DFT results

TASK gives interstitial Si near the interface of SiO2 on Si3N4 (2.3 Å into the amorphous Si3N4 from interface 1, bonded to 2 N at charge +2, bonded to 1 N + 3 Si at charge -2) (remark: one site in one model; its rebonding leaves an atom further out short of a bond; the same calculation in HSE06 missed its lab check) an E(+1/0) − E_V, with E_V of amorphous Si3N4 of 2.20 eV.